Formula & System & Theory & Average bond distance between La and the carboxyl O of the ligand [Å] & Mean lanthanum–oxygen distance for inner-sphere water ligands [Å] & Number of hydrogen bonds donated to outer-sphere water molecules & n$_{HB}$ accepted from outer-shell waters \\
\hline
aqueous [La(C2H3O2)2(H2O)5]⁺ & capped square antiprismatic, singlet, ligand bound by 4 carboxyl O; ligand, in any protonation state: acetate & B3LYP-D4/C-PCM with 12 explicit outer waters & 2.671 & 2.647 & 10 & 8 \\